rev-vdW-DF2 gives the reaction Co(Me-amd)2* → Co(CH3NC(CH3)NCH2)(Me-amd)* + H* on Co/Si-terminated CoSi(100) precovered with 14.1 Si per nm² (1.56 nm² cell, Me-amd: N,N'-dimethylacetamidinate) (remark: the surface itself rearranges) a transition-state C–H bond length for the bond being broken of 1.84 angstrom, a magnitude of the TS imaginary frequency with the slab atoms held fixed of 555 cm^-1, a total net Bader charge of the adsorbed species in the TS geometry of -1.79 e and a zero-point energy correction to the forward activation energy of -0.18 eV.
rev-vdW-DF2 gives the reaction cyclo[CH2CH2CH2CH2CH2CH2CHCH]* → cyclo[CH2CH2CH2CHCH2CH2CHCH]* + H* on Rh(100) a transition-state C–H bond length for the bond being broken of 1.61 angstrom, a magnitude of the TS imaginary frequency with the slab atoms held fixed of 480 cm^-1, a total net Bader charge of the adsorbed species in the TS geometry of -0.14 e and a zero-point energy correction to the forward activation energy of -0.23 eV.
rev-vdW-DF2 predicts that the reaction Cu(Cp)* → Cu(cyclo[CCHCHCHCH])* + H* on Al/Cu-terminated η2-CuAl(001) (axes b < c < a) has a transition-state C–H bond length for the bond being broken of 1.58 angstrom, a magnitude of the TS imaginary frequency with the slab atoms held fixed of 1103 cm^-1, a total net Bader charge of the adsorbed species in the TS geometry of -1.54 e and a zero-point energy correction to the forward activation energy of -0.21 eV.
rev-vdW-DF2 predicts that HCOOH* → COOH* + H* on Pt(111) has a transition-state C–H bond length for the bond being broken of 1.34 angstrom, a magnitude of the TS imaginary frequency with the slab atoms held fixed of 332 cm^-1, a total net Bader charge of the adsorbed species in the TS geometry of 0.08 e and a zero-point energy correction to the forward activation energy of -0.12 eV.
rev-vdW-DF2 predicts that HCHO* → HCO* + H* on Ir(111) precovered with 7.8 Cl/nm² (supercell area of 1.03 nm²) (remark: the layer rearranges into a higher form than its reference, and a lower one may exist; the search may have missed a lower arrangement of the layer) has a transition-state C–H bond length for the bond being broken of 1.24 angstrom, a magnitude of the TS imaginary frequency with the slab atoms held fixed of 154 cm^-1, a total net Bader charge of the adsorbed species in the TS geometry of -0.18 e and a zero-point energy correction to the forward activation energy of -0.13 eV.
rev-vdW-DF2 gives H transfer to the surface, Mo((CH<sub>3</sub>)<sub>3</sub>CN)2(N(CH<sub>3</sub>)<sub>2</sub>)2* → Mo((CH<sub>3</sub>)<sub>3</sub>CN)2(CH<sub>3</sub>NCH<sub>2</sub>)(N(CH<sub>3</sub>)<sub>2</sub>)* + H*, on the (321) surface of molybdenum carrying 5.4 preadsorbed CH<sub>3</sub> per nm² (supercell area of 1.67 nm²) (remark: the barrier may be far too high, as the path may not begin at the reactant's lowest pose; the layer rearranges into a higher form than its reference, and a lower one may exist; the search may have missed a lower arrangement of the layer) a transition-state C–H bond length for the bond being broken of 1.42 angstrom, a magnitude of the TS imaginary frequency with the slab atoms held fixed of 977 cm^-1, a total net Bader charge of the adsorbed species in the TS geometry of -2.19 e and a zero-point energy correction to the forward activation energy of -0.15 eV.
rev-vdW-DF2 predicts that CH<sub>3</sub>N(CH<sub>3</sub>)CH<sub>2</sub>CH<sub>2</sub>NCH<sub>2</sub>(ads) → CH<sub>3</sub>N(CH<sub>3</sub>)CH<sub>2</sub>CH<sub>2</sub>NCH(ads) + H(ads) on Al-terminated Ni<sub>2</sub>Al<sub>3</sub>(10-11) has a transition-state C–H bond length for the bond being broken of 1.68 angstrom, a magnitude of the TS imaginary frequency with the slab atoms held fixed of 766 cm^-1, a total net Bader charge of the adsorbed species in the TS geometry of -1.70 e and a zero-point energy correction to the forward activation energy of -0.14 eV.
rev-vdW-DF2 predicts that the reaction TiCpCl3* → Ti(cyclo[CCHCHCHCH])Cl3* + H* on Al-terminated γ-TiAl(110) precovered with 17.5 Al per nm² (1.37 nm² cell) (remark: the barrier may be too low, as DFT didn't follow the whole path; the saddle is mainly another motion than the bond's breaking) has a transition-state C–H bond length for the bond being broken of 1.18 angstrom, a magnitude of the TS imaginary frequency with the slab atoms held fixed of 22 cm^-1, a total net Bader charge of the adsorbed species in the TS geometry of -1.47 e and a zero-point energy correction to the forward activation energy of -0.09 eV.
rev-vdW-DF2 predicts that the reaction Ru(cymene)(tmm)* → Ru(cyclo[C(C(CH3)2)CHCHC(CH3)CHCH])(tmm)* + H* on Ru(0001) precovered with 7.5 NH per nm² (1.59 nm² cell, cymene: p-cymene, tmm: trimethylenemethane) (remark: the layer has a lower arrangement that the search missed) has a transition-state C–H bond length for the bond being broken of 1.46 angstrom, a magnitude of the TS imaginary frequency with the slab atoms held fixed of 894 cm^-1, a total net Bader charge of the adsorbed species in the TS geometry of -0.27 e and a zero-point energy correction to the forward activation energy of -0.22 eV.
rev-vdW-DF2 gives the reaction CH3C(CH2)CH2* → tmm* + H* on Al-terminated NiAl(100) (tmm: trimethylenemethane) a transition-state C–H bond length for the bond being broken of 1.63 angstrom, a magnitude of the TS imaginary frequency with the slab atoms held fixed of 878 cm^-1, a total net Bader charge of the adsorbed species in the TS geometry of -1.63 e and a zero-point energy correction to the forward activation energy of -0.15 eV.
rev-vdW-DF2 predicts that the reaction Cu(hfac)(vtms)* → Cu(CF3C(O)CC(CF3)O)(vtms)* + H* on Al-terminated θ-CuAl2(001) precovered with 5.5 C2H5 per nm² (1.83 nm² cell, hfac: hexafluoroacetylacetonate, vtms: vinyltrimethylsilane, SiC5H12) (remark: the surface itself rearranges; the layer rearranges into a higher form than its reference, and a lower one may exist) has a transition-state C–H bond length for the bond being broken of 1.78 angstrom, a magnitude of the TS imaginary frequency with the slab atoms held fixed of 431 cm^-1 and a zero-point energy correction to the forward activation energy of -0.24 eV.
rev-vdW-DF2 predicts that CH<sub>3</sub>CH<sub>2</sub>CH<sub>2</sub>CH<sub>2</sub>* → CH<sub>3</sub>CH<sub>2</sub>CH<sub>2</sub>CH* + H* on the Si/Ti-terminated C54-TiSi<sub>2</sub>(131) surface (lattice parameters a < b < c) has a transition-state C–H bond length for the bond being broken of 1.93 angstrom, a magnitude of the TS imaginary frequency with the slab atoms held fixed of 308 cm^-1, a total net Bader charge of the adsorbed species in the TS geometry of -1.45 e and a zero-point energy correction to the forward activation energy of -0.17 eV.